DFT results

ordered Mg0.5Zn0.5SiP2 [No. 82]; DD-r2SCANH with spin-orbit coupling; calculated E_g: 2.1 eV